Calculated properties

ordered YNi₂Ga₁.₅Al₀.₅ (No. 115) by r²SCAN => average Bader volume of Y 15.2 Å3, average Bader volume of Ni 17.7 Å3, average Bader volume of Ga 16.7 Å3, average Bader volume of Al 9.2 Å3
ytterbium gold silicide (YbAu₂Si₂) (No. 139) by r²SCAN => average Bader volume of Yb 16.1 Å3, average Bader volume of Au 22.2 Å3, average Bader volume of Si 15.9 Å3